- Zr5CuPb3 (P63/mcm): r²SCAN near-Fermi-level density of states (DOS, window half-width ≈ 0.4 eV) 0.719 states/eV per atom
- Ti3VSi2Ge2 (Pmmm), Al-for-Ge substitution, doped with 12.5% aluminum, biaxially strained by -1.6% in the ordered crystal's own (001) plane: LDA near-Fermi-level density of states (DOS, window half-width ≈ 0.4 eV) 0.713 states/eV per atom
- rocksalt AlAs (Fm-3m), Zn-for-Al substitution, doped with 3.7% zinc: GGA-PBEsol (remark: doubtful: the k-mesh, or the interpolation on it, may be too coarse) near-Fermi-level density of states (DOS, window half-width ≈ 0.4 eV) 0.372 states/eV per atom
- Pb2Ge5Si5 (P3m1), Sb substituting for Pb (site 2 of 2), 1 in 6: GGA-PBEsol near-Fermi-level density of states (DOS, window half-width ≈ 0.4 eV) 0.167 states/eV per atom
- TiIrO4 (Cmmm), N-for-O substitution (next to 2 Ir and 1 Ti), sublattice concentration 1/16: GGA-PBEsol near-Fermi-level density of states (DOS, window half-width ≈ 0.4 eV) 0.361 states/eV per atom
- NbWS2Se2 (P-6m2), Br-for-Se substitution, doped with 25% bromine: TPSS near-Fermi-level density of states (DOS, window half-width ≈ 0.4 eV) 0.232 states/eV per atom
- ordered Ta0.5Nb0.5SeTe (P-6m2), neutral vacancy on the Te sublattice, calculated in a cell of 24 atoms: r²SCAN (remark: doubtful) near-Fermi-level density of states (DOS, window half-width ≈ 0.4 eV) 0.654 states/eV per atom
- Mn3VAl2B4 (Cm): LDA near-Fermi-level density of states (DOS, window half-width ≈ 0.4 eV) 0.604 states/eV per atom